First-principles data

Task: estimate the LC-ωPBE-D3(BJ)/SMD//B3LYP-D4 result for Si nitride Si-N scission by HF (SiF$_3$-NHSiH$_3$ cluster, aqueous phase) (4 extra explicit H2O, [etchant] = 1 M, associative pathway) (remark: this method missed its lab check; the change with temperature is unreliable; ωB97M-V's Si-N barriers are far below those from measured etch rates).
Answer: common logarithm of the transition-state theory (TST) rate per bond per second in 1 molar etchant at 80 °C 5.7